crystal  symmetry  system  observed  method  remark  result
SrMg2Cu2Sn2  R-3m  -  -  HSE  -  density of states within about 0.2 eV of the Fermi level 0.198 states/eV per atom
ordered Ga0.875Al0.125As  No. 146  Ti_Ga defect (site 3 of 3), substituted fraction x = 1/14  -  vdW-DF-cx  -  net spin moment of the cell 0.926 μB; largest spin moment on one atom 0.772 μB
alpha-GeSe  -  Nb_Ge defect, dopant: Nb, 12.5%  -  r2SCAN+rVV10  doubtful: the moment doesn't fit the electron count, so bands are partly filled on this k-mesh  net spin moment of the cell 0.759 μB; largest spin moment on one atom 0.551 μB
SrPb2Te3 (strontium lead telluride)  No. 164  -  -  GGA-PBEsol  -  lowest optical phonon at the zone centre (negative if imaginary) 45.54 cm⁻¹
In3CuAs2Te2  No. 115  Hg_Cu defect, substituted fraction x = 1/4  -  HSE  doubtful  substitution energy 0.9 eV
Rb2CoS2  Ibam  Cs substituting for Rb, 1 in 12  -  r2SCAN+rVV10  not the ground state  net spin moment of the cell 18 μB; largest spin moment on one atom 2.427 μB
TiMo  Pmmn  (010) surface, 6.7 Å film  -  HSE  -  density of states within about 0.2 eV of the Fermi level 0.829 states/eV per atom
Sc3Se2S2  No. 2  -  -  MS1  -  density of states within about 0.4 eV of the Fermi level 0.290 states/eV per atom
intermetallic Ti2Ni(001) surface  No. 139  14.4 Å slab  -  PBEsol+SOC  -  net moment 0.4 μB per atom
BaNa2SiSe4  No. 121  -  -  HSE  -  calculated smallest direct gap 3.185 eV
KAgCl3 (potassium silver chloride)  No. 15  Ag_i^{0} defect, 30 atoms per supercell, pure elements as reference  -  r2SCAN+D3(BJ)-ATM  doubtful: it includes the strain energy of another functional's geometry  defect formation energy -0.4 eV
TiRhAs (titanium rhodium arsenide)  No. 216  -  -  SevenNet-0 (machine-learned potential)  -  shear modulus (Hill average) 26.23 GPa; Young's modulus (Hill average) 74.27 GPa; elastic constant C11 184.0 GPa; elastic constant C12 128.5 GPa; elastic constant C44 25.26 GPa; Poisson's ratio (Hill average) 0.416
intermetallic LaPdIn  No. 157  Va_Pd^{0} defect (next to 6 In and 3 La), 27-atom host supercell  -  r²SCAN  -  mean outward shift of the defect site's first shell of neighbours -0.032 Å; largest shift of a host atom 0.072 Å
CaHgO2  R-3m  -  -  HSE  -  volume 17 Å³ per atom
ordered Be2Hf0.5Zr0.5  No. 12  -  -  LAK  -  density of states within about 0.4 eV of the Fermi level 0.525 states/eV per atom
Mg2SiO4  Fd-3m  Te substituting for Si, 1 in 8  undoped Mg2SiO4 (forsterite, Pnma): band gap = 8.4 eV (single crystal)  RS-DDH  -  calculated widest gap near the Fermi level 5.569 eV; calculated gap between filled and empty levels 5.569 eV
intermetallic MgTi2Sn  No. 123  Pb_Mg defect, dopant: Pb, 25%  -  r²SCAN  -  density of states within about 0.4 eV of the Fermi level 0.809 states/eV per atom
InGa6N7 (indium gallium nitride)  No. 146  N_i^{0} defect, 28 atoms per supercell, pure elements as reference  -  r²SCAN  -  defect formation energy 4.3 eV
RuZn2Si (ruthenium zinc silicide)  -  (10-10) slab, ≈10-Å-thick layer with the outermost Ru substituted by Rh, indices in the ordered crystal's lattice basis  -  HSE  doubtful  density of states within about 0.2 eV of the Fermi level 0.245 states/eV per atom
LaCu2P2 (lanthanum copper phosphide)  No. 139  (101) facet, 11.0 Å slab  -  LDA  doubtful: it includes the strain energy of another functional's geometry  surface energy 1.3 J/m²
intermetallic La5Ru3Al2  No. 199  Mn_Ru defect, substituted fraction x = 1/12  -  r2SCAN+rVV10  doubtful: the moment doesn't fit the electron count, so bands are partly filled on this k-mesh  net spin moment of the cell 1.217 μB; largest spin moment on one atom 3.719 μB
Sr3Pt7Au2  C2/m  neutral Pt vacancy (6-fold site), 36-atom cell, from the pure elements  -  r2SCAN+SOC  doubtful: it includes the strain energy of another functional's geometry  defect formation energy 1.9 eV
O3-type TiNaS2  -  H_i^{0} defect, 28-atom host supercell  -  HSE  -  density of states within about 0.4 eV of the Fermi level 0.312 states/eV per atom
LuB2C  No. 55  -  -  r2SCAN+D4  -  calculated band gap 0.0 eV